DFT results

r²SCAN+U+rVV10 run on CrWCl6 (R3) finished: V/N = 23.4 Å3/atom
GGA-PBE run on Eu2VBr6 (R-3) finished: ΔE_f = -1.62 eV/atom
r²SCAN+U run on CoV3O6 (P1) finished: bulk modulus = 194 GPa
r²SCAN run on PdZn2 (P6222) finished: net magnetic moment μ = 0.00 Bohr magnetons per atom